Computed values

SOGGA run on triclinic CrPtF6 [P-1], spins alternating (100) planes (remark: doubtful: the run may have ended in a false, metastable or unconverged electronic or spin state) finished: highest spin moment of any atom = 2.563 Bohr magnetons
HSEsol run on tetragonal Y3Os2Au [P4/mmm] finished: V/N = 20.2 Å³/atom
PBEsol run on monoclinic Ba2LaBiO6 [C2/m] finished: formation enthalpy = -2.49 eV atom⁻¹
HSE06 run on tetragonal SrMnAgP [P4/nmm] (remark: doubtful) finished: formation enthalpy = -0.57 eV atom⁻¹
AM05 run on tetragonal Ag2FeCuSb2O8 [P-4] finished: density of electronic states g(E) within roughly 0.4 eV on either side of the Fermi level = 0.302 states/eV per atom, spin polarization near E_F = -42.94 %, highest spin moment of any atom = 3.618 Bohr magnetons
r2SCAN run on paratellurite (TeO2), +3% biaxial strain in the (001) plane finished: electron effective mass = 0.92 m_e
HSE06 run on orthorhombic Ba2HfSTe2Se [Immm], +1.6% biaxial strain in the (010) plane, other dimensions held finished: average nearest-neighbor distance = 2.917 Å, shortest bond length from S to its first coordination sphere = 2.522 Å, longest S bond length in the first coordination shell = 2.522 Å
r2SCAN+D3(BJ) run on orthorhombic MoReS4 [Pmmn] finished: unit-cell edge length a = 3.143 Å, b-axis lattice constant = 12.29 Å, c-axis lattice parameter = 5.509 Å, mass density = 6.408 g/cc, average nearest-neighbor distance = 2.379 Å